Calculated properties

With r²SCAN ΔSCF on r²SCAN+rVV10 geometries, we obtain for a Ti atom (bonded to 4 N, and to 2 Si of the surface) of intact adsorbed Ti(NMe2)4 on bare (001) surface of C54-TiSi2 (coverage 0.64 per nm²) (remark: not checked against measurements; the thin slab distorts; the surface is metastable, as it has a lower form; partly dissociated, with a bond stretched by over 18%; less sure for a transition metal in a compound) a core-level Ti 2p3/2 binding-energy shift (relative to Ti bonded to 4 N in gaseous Ti(NMe2)4, after adding the adsorbate-free surface's work function) of -1.75 eV, an initial-state part of the Ti 2p3/2 shift (relative to Ti bonded to 4 N in gaseous Ti(NMe2)4, after adding the adsorbate-free surface's work function) of 1.16 eV and a final-state (screening) part of the Ti 2p3/2 shift (relative to Ti bonded to 4 N in gaseous Ti(NMe2)4, after adding the adsorbate-free surface's work function) of -2.91 eV.
With ωB97X-D3(BJ), we obtain for the reactant complex (RC) of the protolysis MoI4(g) + N2H4(g) → Mo(NH2NH)I3(g) + HI(g) (triplet) an entropy change from the isolated reactants at 298 K and 1 bar of -173.2 J/(mol K), an overall charge on the first reactant's atoms by Hirshfeld (stockholder) partitioning of -0.44 e and a spin density summed over the first reactant's atoms of 1.97.
Calculations on the reaction Ni(acac)* → Ni* + acac* on Al-terminated NiAl(100) (acac: acetylacetonate) with RPBE//rev-vdW-DF2 (remark: the saddle is mainly another motion than the bond's breaking) yield an activation energy from the adsorbed reactant of 0.22 eV.
Calculations on a substitutional S atom complexed with a substitutional As atom in Si-I (charge 0, spin 1/2, about Cs symmetry, nucleus: S with 3 Si at 2.28 to 2.31 Å, part of the defect, 2.3 Å from the atom with the most spin) with DD-PBE0 on HSE06 geometries (remark: the cell is far too small for this state; the isotropic part lacks core polarization) yield a ³³S Fermi contact hyperfine coupling of 147 MHz and an anisotropic ³³S hyperfine parameter b (A∥ = a + 2b) of 1.37 MHz.
Calculations on an O atom (bonded to 2 Ga and 1 Zn at 1.84 to 2.10 Å) in amorphous Ga-Zn mixed oxide with a molar Ga-to-Zn ratio of 5:1 (defect-free, quenched sample 7) with HSE06 on r²SCAN geometries (remark: such values missed their lab check; a learned potential made the glass) yield a nuclear quadrupole coupling constant C_Q of ¹⁷O of 5.18 MHz.
Calculations on a Ru atom (bonded to 4 O, and to Co of the surface) of intact adsorbed RuO4 on bare CoSi2(111), ending in a Si-Co-Si trilayer (coverage 0.91 per nm²) with PBEsol ΔSCF on r²SCAN+rVV10 geometries (remark: not checked against measurements; partly dissociated, with a bond stretched by over 18%; may be in another magnetic state; at best metastable, as a reacted form is lower; a bond of the surface opens; less sure for a transition metal in a compound) yield a shift in Ru 3d5/2 core ionisation energy (binding energy plus adsorbate-free surface work function) relative to ruthenium attached to 4 O in RuO4 gas of -9.63 eV.
With PBEsol on rescaled r²SCAN geometries, we obtain for a freestanding 1.69-nm-thick (110)-oriented thin film of cubic Al2Sc (space group Fd-3m, cubic) (13 atomic layers, both faces Al-terminated) a N(EF) of 0.651 states/(eV atom).
Calculations on the reaction O-H* + SiMe2(NMe2)2 → O-SiMe2(NMe2)* + HNMe2 (first ligand exchange) on a-SiO2 with 4.1 OH/nm² (1.45 nm² cell) with ωB97M-V//r²SCAN+rVV10 (remark: r2SCAN+rVV10 missed its lab check on barriers; a higher saddle may lie on the way; one patch of a glass that a learned potential made; other bonds change too; the path ends above the lowest product, and the step's own rise may be far lower; the saddle covers only a later part of the step) yield an Ea,overall incl. desorption (largest energy increase from any state to a later one) of 0.97 eV.